Simulation summary

| compound | space group | case | functional | remark | density of electronic states g(E) within roughly 0.4 eV on either side of the Fermi level [states/eV per atom] |
|---|---|---|---|---|---|
| tetragonal WSi2 | I4/mmm | neutral Si vacancy, under -0.5% of biaxial strain in the (001) plane, 27-atom cell | DFT-LDA | - | 0.329 |
| Ag-Cu-Al-Sn compound Ag3Cu3AlSn | Pm | - | GGA-PBE | - | 0.287 |
| hafnium niobium aluminum carbide HfNbAlC | P-3m1 | B_C (next to 6 Nb), 1-in-8 replacement | r²SCAN | - | 0.321 |
| Ti8CN3 | C222 | - | SCAN | - | 0.462 |
| VSiC2 | P3m1 | - | GGA-PBEsol | - | 0.446 |
| tantalum niobium vanadium nitride TaNbVN3 | Amm2 | C_N (next to 2 Ta and 4 V), C doping level: 16.7% | r²SCAN | doubtful | 0.312 |
| ordered Y5Ge1.5Si1.5 | P-62m | Vac_Y⁰ (next to 3 Ge), 32 atoms per supercell | GGA-PBE | - | 0.685 |
| cobalt nickel silicide CoNi3Si8 | Pm-3m | As_Si, As doping level: 12.5% | GGA-PBEsol | - | 0.280 |
| vanadium molybdenum niobium oxide VMo2NbO8 | Pmmm | - | GGA-PBE | doubtful | 0.576 |
| L21 LuAu2In | - | - | GGA-PBE | - | 0.370 |
| tantalum vanadium carbide Ta2VC3 | I4/mmm | - | LAK | - | 0.385 |
| rubidium | Im-3m | - | DFT-LDA | - | 0.900 |